Computed values

- monoclinic Rb4AgAuP2 (No. 12): r²SCAN+rVV10 electron band mass 0.37 m₀
- triclinic GaC5NH5I3 (No. 2): r²SCAN+rVV10 electron band mass 9.10 m₀
- monoclinic USn2Cl8 (No. 12): r²SCAN+rVV10 electron band mass 5.30 m₀
- CsKNa2I4 (P2/m): r²SCAN+rVV10 electron band mass 0.33 m₀